Computed values

With PBEsol, we obtain for Li4O5U (space group I4/m) a lattice parameter along the a axis of 6.683 Å and a length of lattice vector c of 4.412 Å. Experiment gives it a = 6.736, c = 4.457 Å.

Calculations on Pd8Zn3 (space group C2/m) with r2SCAN yield a lattice parameter along the a axis of 8.652 Å, a cell length b of 3.817 Å, a length of lattice vector c of 10.11 Å, a calculated density of 10.85 g/cm3, a mean distance to the closest neighbouring atom of 2.680 Å and a cell angle beta (conventional cell) of 106.0 °.